{"compound": "TiNiCo2Si2", "space_group": "P2_1/c, No. 14", "system": "sheared by +1.2% between the [100] and [010] axes", "method": "PBEsol", "mean nearest-neighbor separation [angstrom]": 2.297, "minimum first-shell coordination distance d_min of Ti [angstrom]": 2.567, "d_max from Ti to its first coordination shell [angstrom]": 2.783}
{"compound": "La2ScInO6", "space_group": "P2_1/c, No. 14", "method": "PBE", "volume [Å3/atom]": 14.1}